Computed values

compound & symmetry & system & theory & remark & result \\
\hline
monoclinic HfO2 & P21/c & Lu on Hf's site, charge +1, spin 1, about C1 symmetry, nucleus: Hf with 7 O at 2.04 to 2.23 Å, 2.14 Å from the atom with the most spin & HSE06 hybrid DFT & a lower, rearranged state exists & spin-up minus spin-down electron count in the atom's Voronoi cell -0.014 electrons; integrated s spin density inside the atomic PAW sphere -0.001 electrons; spin-up minus spin-down p occupation in the atom's PAW sphere -0.001 electrons; N$_d$↑ − N$_d$↓ in the atom's PAW sphere -0.015 electrons \\
bare ($\bar{1}$11) surface of monoclinic ZrO$_2$ & - & C atom (bonded to 3 H and C; one of 4 alike) of intact adsorbed Si(OEt)4, θ = 0.75 nm⁻² & r2SCAN ΔSCF on r2SCAN+rVV10 geometries & its lab check passed, but had no case like this & C 1s binding energy (referenced to the vacuum level of the adsorbate-free surface, calibrated to one measured line) 290.25 eV \\
pristine Ta(110) & - & O atom (in CO; bonded to C, and to 3 Ta of the surface) of reacted CO2 (split into CO (on Ta) and O (on Ta)), θ = 0.81 nm⁻² & PBEsol ΔSCF on r2SCAN+rVV10 geometries & other products may be lower & O 1s binding energy (referenced to the Fermi level, calibrated to one measured line) 532.54 eV \\
a-InGaZnO$_4$ surface at a coverage of 6.9 OH/nm² & - & band of the O-H stretch of hydrogen-bonded OH bonded to Ga and In (the lower in wavenumber of 2 such; one mode per cell) at the reacting site before the step O-SiH2(NEt2)* + H2O → O-SiH2(OH)* + HNEt2 (earlier: SiH2(NEt2)2 binds at O-H and loses NEt2 as HNEt2), in-plane cell area of 1.2 nm² & rev-vdW-DF2 & one small patch, and a learned potential made the glass & mean bond length ⟨r⟩ of the stretching bonds 1.002 Å \\
amorphous oxide of In and Ga in the atomic ratio 1:5 & - & O atom (bonded to 1 In and 2 Ga; 2.87 Å from the defect) at an O vacancy (charge +2; the missing O was bonded to 3 Ga; nearest metals Ga at 2.1 Å, Ga at 2.3 Å, Ga at 2.7 Å, Ga at 2.7 Å and Ga at 3.8 Å) & r2SCAN meta-GGA & not checked against measurements; a learned potential made the glass; without the cell's charged background, about 0.2 eV higher per unit of positive charge; with the core hole its sign may differ & initial-state ΔBE(O 1s) vs. the O mean in the defect-free film 0.44 eV; O 1s BE shift (initial state only, same atom, defective minus pristine) 0.94 eV \\
Ga3AlP4 & P-43m & Sb on Al's site, an ordered alloy & DD-RSH-CAM & - & ZPL (h⁺ capture at q = +1) 1.33 eV; Franck–Condon relaxation energy on hole trapping by the +1 charge state 0.26 eV; average vibrational quantum for hole capture by a center of charge +1 38 meV; lower bound to the Huang-Rhys S factor for hole capture at a centre in charge state +1 7.0; ΔE$_b$ (classical, nonradiative hole capture, q = +1) 1.08 eV; E$_{em}$ (radiative h⁺ capture, initial charge +1) 1.07 eV \\
amorphous oxide of Ga and Zn in the atomic ratio 5:1 & - & Ga atom (bonded to 4 O; 2.99 Å from the defect) at an O vacancy (charge 0; the missing O was bonded to 3 Ga; nearest metals Ga at 1.5 Å, Ga at 1.7 Å, Ga at 2.9 Å, Ga at 3.0 Å and Zn at 3.5 Å) & r2SCAN meta-GGA & not checked against measurements; a learned potential made the glass; with the core hole its sign may differ & initial-state ΔBE(Ga 1s) vs. the Ga mean in the defect-free film 0.13 eV; Ga 1s BE shift (initial state only, same atom, defective minus pristine) -0.12 eV \\
fluorinated α-Al$_2$O$_3$(0001) with 10.2×10¹⁴ F/cm² & - & reaction Al(CH3COO)2* + F* → Al vacancy + AlF(CH3COO)2(g) at a top Al atom (originally bonded to 3 F and 3 O), reconstructed surface, 1.37 nm² cell & r2SCAN+rVV10 & not checked against measurements; the surface has many rebuilt forms, and lower ones may exist & E$_{des}$(etch product) 6.25 eV \\
beta-gallium oxide & - & Li$_{Ga}$–Ti$_{Ga}$ complex, charge +1, spin 1, on the Ga site with 4 O at a mean 1.84 Å and the Ga site with 6 O at a mean 2.00 Å, about C1 symmetry, nucleus: Ti with 6 O at 1.75 to 2.21 Å, part of the defect, 4.55 Å from the atom with the most spin & DD-PBE0 on HSE06 geometries & not checked against measurements; the sign means little, as η is near 1 & ⁴⁷Ti quadrupolar coupling constant 29.3 MHz \\
niobium arsenide (NbAs) & I4$_1$md & free-standing 0.68 nm thick (112) film, thickness: 6 atomic layers, non-equivalent faces, top termination: Nb, top-side adsorbate: N (ordered, 3.2 atoms/nm²), T = 300 K, J ∥ [11$\bar{1}$] & PBEsol + non-self-consistent spin-orbit coupling on rescaled r2SCAN geometries & not checked against measurements; functionals differ widely on its moments & width-normalized ballistic conductance at ΔE$_F$ = -0.2 eV 1.27 G₀/nm; width-normalized ballistic conductance at ΔE$_F$ = -0.1 eV 1.41 G₀/nm; width-normalized ballistic conductance at ΔE$_F$ = +0.1 eV 2.66 G₀/nm; width-normalized ballistic conductance at ΔE$_F$ = +0.2 eV 2.61 G₀/nm \\
amorphous oxide of Ga and Zn in the atomic ratio 1:2 & - & Zn atom (bonded to 4 O at 1.90 to 2.00 Å), no defects, quench #3 & r2SCAN with semicore states & such values missed their lab check; a learned potential made the glass & nuclear quadrupole coupling constant C_Q of ⁶⁷Zn 19.5 MHz \\
magnesium oxide (MgO) & - & N$_{O}$–N$_{O}$ complex, ground-state configuration in each charge state & r2SCAN meta-GGA & not checked against measurements & E(-/2+) - E$_{VBM}$ 1.43 eV; dε(+2/-1)/dP, referenced to the VBM -16 meV/GPa; d[E$_C$ − ε(+2/-1)]/dP 77 meV/GPa \\
amorphous phase of In-Ga-Zn-O with 1:4:1 cation stoichiometry & - & Ga atom (bonded to 4 O; 3.40 Å from the defect) at interstitial H (charge -1; as H on metal; nearest metals Zn at 1.7 Å, In at 1.8 Å, Ga at 2.8 Å, Ga at 2.9 Å and Ga at 3.4 Å) & LAK on r2SCAN geometries & such values missed their lab check; a learned potential made the glass; usually not the lowest form at this charge & ⁷¹Ga C_Q 14.9 MHz \\
H adatom on Si-terminated PtSi(011) (axes b < a < c) at an F precoverage of 5.7 nm⁻² & - & in-plane cell area 1.58 nm² & rev-vdW-DF2 & the surface itself rearranges; the layer rearranges into a lower form than its reference; an adsorbed state may be short-lived & shortest H–Pt bond length between adsorbate and surface 1.62 Å \\
BAs & F-43m & Cd on B's site at the As core of the 30° Shockley partial, Burgers vector 1/6⟨112⟩, line along ⟨110⟩, glide plane (111), core structure: glide set, with its core atoms paired along the line, one defect per 13.5 Å of line & r2SCAN meta-GGA & not checked against measurements & charge transition level ε(0/-1) in the bulk, relative to the VBM 0.16 eV \\
trinickel silicide (Ni$_3$Si) & Pm$\bar{3}$m & migration of the Pt interstitial & r2SCAN meta-GGA & - & Bader charge of Pt in the lowest-energy configuration -0.84 e; magnetic moment of Pt in the lowest-energy state 0.02 μ_B; ground-state relaxation volume 24.3 Å3; d$_{min}$(Pt-Ni) in the lowest-energy configuration 2.55 Å; d$_{min}$(Pt-Si) in the lowest-energy configuration 2.55 Å \\